compound	symmetry	system	functional	remark	result
tin platinum oxide SnPtO4	P2/m, no. 10	-	PBEsol	without LO-TO splitting	maximum zone-center phonon frequency (no LO-TO splitting) 754 cm-1
Li3VSe2Te2	Cmm2, no. 35	-	LDA	doubtful	directionally averaged hole effective mass (harmonic mean) 1.122 m_e
ordered Mg0.5Cd0.5Te	P-4m2, no. 115	-	PBEsol+D3	-	calculated energy band gap 1.64 eV
intermetallic Sr2NaLaIr	P4/mmm, no. 123	-	HSE06	without LO-TO splitting	maximum zone-center phonon frequency (no LO-TO splitting) 139 cm-1
ordered Sc0.5In0.5N	I41/amd, no. 141	biaxial ε∥ = +0.75%, (001) plane	r2SCAN	-	lattice strain perpendicular to the (001) planes -0.631 %
CuBC4N4 (copper(I) tetracyanoborate)	P-43m, no. 215	(111) biaxial strain, ε∥ = +2.4%, ε⊥ = 0	r2SCAN	-	static εr 3.2
ordered CdGe0.5Si0.5As2	I-4, no. 82	-	r2SCAN+SOC	-	formation energy from the elements -0.18 eV/atom
ordered CdS0.25Se0.75	Pm, no. 6	biaxial ε∥ = -0.8%, (001) plane	GW (G0W0@HSE06)	-	calculated Eg (direct) 1.764 eV